RS-DDH gives MgSc₂SeSTe₂ in P1 (on the lattice of MgIn2SeSTe2) a computed energy gap of 2.4 eV. PBEsol predicts that tetragonal yttrium dicarbide (+2% biaxial strain in the (001) plane, other dimensions held) (remark: without LO-TO splitting) has a maximum zone-center phonon frequency (no LO-TO splitting) of 1651 cm^-1. HSE06 predicts that KLa2RuO6 in C2/m (remark: not the ground state) has a cell volume per atom of 15 Å^3/atom. r²SCAN predicts that MgCu2SiSe4 in Pmn21 (-1.2% uniaxial strain along [010]) has a strain energy of 0.677 meV per atom and a σ_uniaxial (tensile > 0) of -0.821 GPa. HSE06 gives the lithium silver indium telluride LiAgIn₂Te₄ in I-4 a computed minimum direct band gap of 1.639 eV. r²SCAN+D3(BJ) gives Re₃S₃Se₂Te in P3m1 a computed energy gap of 0.0 eV. HSE06 predicts that PbGe₂SeTe₂ in P3m1 (remark: doubtful: it includes the strain energy of another functional's geometry) has a formation energy per atom of -0.2 eV atom⁻¹. HSE06 predicts that KAgSiF6 in P312 (on the lattice of RbAgSiF6) has a computed energy gap of 5.3 eV.